Compound, Case, Theory, Result
sapphire (aluminum(III) oxide), "substitutional Tc on the Al site, charge +3, spin 1/2, about C1 symmetry, nucleus: Al with 6 O at 1.81 to 2.08 Å, 3.61 Å from the atom with the most spin", DD-PBE0 on HSE06 geometries, aluminum-27 nuclear quadrupole coupling eQV_zz/h 4.75 MHz; Voronoi atomic spin population ρ 0.004 electrons
wurtzite aluminium nitride, "substitutional S on the N site adjacent to substitutional S on the N site, charge -1, spin 1/2, about Cs symmetry, nucleus: Al with 4 N at 1.89 to 1.91 Å, 2.64 Å from the atom with the most spin, mean of 2 alike", HSE06 hybrid DFT, aluminum-27 nuclear quadrupole coupling eQV_zz/h 1.34 MHz; asymmetry parameter η 0.69; Voronoi atomic spin population ρ 0.113 electrons; atomic s spin population ρ_s (PAW sphere) 0.001 electrons; PAW-sphere p spin population of the atom 0.017 electrons; integrated d spin density inside the atomic PAW sphere 0.015 electrons